DFT results

formula  symmetry  theory  result
AgBiOS  Pcca, #54  r2SCAN  mean Bader basin volume (Ag) 18.1 Å³; mean Bader basin volume (Bi) 18.7 Å³; mean Bader basin volume (O) 12.2 Å³; mean Bader basin volume (S) 23.5 Å³
Zn2PtBr8  C2/m, #12  r2SCAN+rVV10  mean Bader basin volume (Zn) 13.4 Å³; mean Bader basin volume (Pt) 16.3 Å³; mean Bader basin volume (Br) 33.8 Å³
K3BiTe3  P213, #198  r2SCAN+rVV10  mean Bader basin volume (K) 22.8 Å³; mean Bader basin volume (Bi) 36.1 Å³; mean Bader basin volume (Te) 55.5 Å³
C3H5CdNO2S  P212121  r2SCAN+rVV10  mean Bader basin volume (N) 11.8 Å³; mean Bader basin volume (H) 4.4 Å³; mean Bader basin volume (Cd) 16.3 Å³; mean Bader basin volume (C) 6.4 Å³; mean Bader basin volume (O) 15.4 Å³; mean Bader basin volume (S) 25.1 Å³
Mg2AgAu  Fm-3m, #225  r2SCAN  mean Bader basin volume (Mg) 5.9 Å³; mean Bader basin volume (Ag) 25.9 Å³; mean Bader basin volume (Au) 32.9 Å³
CaAu3Ge  P4/nmm, #129  r2SCAN  mean Bader basin volume (Ca) 14.5 Å³; mean Bader basin volume (Au) 24.2 Å³; mean Bader basin volume (Ge) 17.8 Å³
MnRhTaO6  P42nm, #102  r2SCAN+U  mean Bader basin volume (Mn) 6.7 Å³; mean Bader basin volume (Rh) 11.5 Å³; mean Bader basin volume (Ta) 9.0 Å³; mean Bader basin volume (O) 11.3 Å³
Tl3HoSb2S6  C2/m, #12  r2SCAN+rVV10  mean Bader basin volume (Tl) 29.1 Å³; mean Bader basin volume (Ho) 15.4 Å³; mean Bader basin volume (Sb) 20.0 Å³; mean Bader basin volume (S) 27.2 Å³
CsBe2VF8  R-3, #148  r2SCAN+U  mean Bader basin volume (Cs) 37.2 Å³; mean Bader basin volume (Be) 1.3 Å³; mean Bader basin volume (V) 7.7 Å³; mean Bader basin volume (F) 15.7 Å³
PdSn  Pnma  r2SCAN  mean Bader basin volume (Pd) 19.3 Å³; mean Bader basin volume (Sn) 19.6 Å³
Na2CeInSe4  P2/m  r2SCAN+rVV10  mean Bader basin volume (Na) 9.6 Å³; mean Bader basin volume (Ce) 20.6 Å³; mean Bader basin volume (In) 17.7 Å³; mean Bader basin volume (Se) 36.8 Å³
ScPd2Zn3  P6/mmm  r2SCAN  mean Bader basin volume (Sc) 12.5 Å³; mean Bader basin volume (Pd) 19.4 Å³; mean Bader basin volume (Zn) 14.9 Å³
Bi6GaNb3O18  P1, #1  r2SCAN  mean Bader basin volume (Bi) 18.2 Å³; mean Bader basin volume (Ga) 7.4 Å³; mean Bader basin volume (Nb) 9.3 Å³; mean Bader basin volume (O) 13.1 Å³
Fe2Ni  P-3m1, #164  r2SCAN  mean Bader basin volume (Fe) 11.4 Å³; mean Bader basin volume (Ni) 11.7 Å³
CaLaMgAl2Si3O12(OH)  P21/m  r2SCAN  mean Bader basin volume (Ca) 11.8 Å³; mean Bader basin volume (La) 17.6 Å³; mean Bader basin volume (Mg) 4.7 Å³; mean Bader basin volume (Al) 3.2 Å³; mean Bader basin volume (H) 1.8 Å³; mean Bader basin volume (Si) 2.8 Å³
Ca5SnS6  C2/m, #12  r2SCAN  mean Bader basin volume (Ca) 13.4 Å³; mean Bader basin volume (Sn) 22.1 Å³; mean Bader basin volume (S) 32.2 Å³
Nb3O7F  Cmmm, #65  r2SCAN  mean Bader basin volume (Nb) 9.2 Å³; mean Bader basin volume (O) 15.7 Å³; mean Bader basin volume (F) 13.7 Å³
ordered Ta0.5Nb0.5VNi  Amm2, #38  r2SCAN  mean Bader basin volume (Ta) 16.3 Å³; mean Bader basin volume (Nb) 15.4 Å³; mean Bader basin volume (V) 11.7 Å³; mean Bader basin volume (Ni) 13.8 Å³
TlCaTiBr6  C2/c, #15  r2SCAN+U+rVV10  mean Bader basin volume (Tl) 32.5 Å³; mean Bader basin volume (Ca) 13.7 Å³; mean Bader basin volume (Ti) 10.5 Å³; mean Bader basin volume (Br) 39.8 Å³
Ba2HfF8  Cm  r2SCAN  mean Bader basin volume (Ba) 23.1 Å³; mean Bader basin volume (Hf) 9.7 Å³; mean Bader basin volume (F) 14.2 Å³
ScCo4Sn  F-43m, #216  r2SCAN  mean Bader basin volume (Sc) 10.3 Å³; mean Bader basin volume (Co) 13.3 Å³; mean Bader basin volume (Sn) 19.8 Å³
Ca2BeN2  I4/mmm, #139  r2SCAN  mean Bader basin volume (Ca) 12.9 Å³; mean Bader basin volume (Be) 2.6 Å³; mean Bader basin volume (N) 22.0 Å³
Bi2InTaO7  Imma, #74  r2SCAN  mean Bader basin volume (Bi) 17.6 Å³; mean Bader basin volume (In) 12.0 Å³; mean Bader basin volume (Ta) 8.9 Å³; mean Bader basin volume (O) 13.6 Å³
BaLaCuCoO5  P4mm  r2SCAN+U  mean Bader basin volume (Ba) 22.0 Å³; mean Bader basin volume (La) 17.1 Å³; mean Bader basin volume (Cu) 10.2 Å³; mean Bader basin volume (Co) 9.0 Å³; mean Bader basin volume (O) 12.6 Å³
C8H24Cl2N2O  C2/c, #15  r2SCAN+rVV10  mean Bader basin volume (C) 8.1 Å³; mean Bader basin volume (H) 5.4 Å³; mean Bader basin volume (O) 19.6 Å³; mean Bader basin volume (N) 13.2 Å³; mean Bader basin volume (Cl) 34.5 Å³
Ag2RhF6  P21/c, #14  r2SCAN  mean Bader basin volume (Ag) 19.0 Å³; mean Bader basin volume (Rh) 11.0 Å³; mean Bader basin volume (F) 14.1 Å³
Sc2RhGe2  C2/m, #12  r2SCAN  mean Bader basin volume (Sc) 11.7 Å³; mean Bader basin volume (Rh) 21.3 Å³; mean Bader basin volume (Ge) 22.4 Å³
Na2HgPdF6  P1  r2SCAN  mean Bader basin volume (Na) 8.7 Å³; mean Bader basin volume (Hg) 18.5 Å³; mean Bader basin volume (Pd) 18.2 Å³; mean Bader basin volume (F) 14.9 Å³
Ag2Zn3F8  C2/m, #12  r2SCAN  mean Bader basin volume (Ag) 19.9 Å³; mean Bader basin volume (Zn) 8.6 Å³; mean Bader basin volume (F) 14.0 Å³
Fr2EuCl4  I4/mmm, #139  r2SCAN+rVV10  mean Bader basin volume (Fr) 45.3 Å³; mean Bader basin volume (Eu) 19.3 Å³; mean Bader basin volume (Cl) 36.5 Å³
ScRuIrIn  Pmmm, #47  r2SCAN  mean Bader basin volume (Sc) 9.6 Å³; mean Bader basin volume (Ru) 19.3 Å³; mean Bader basin volume (Ir) 21.8 Å³; mean Bader basin volume (In) 14.9 Å³
AgHg(CO3)2  C2/c, #15  r2SCAN  mean Bader basin volume (Ag) 16.6 Å³; mean Bader basin volume (Hg) 18.6 Å³; mean Bader basin volume (C) 3.2 Å³; mean Bader basin volume (O) 13.3 Å³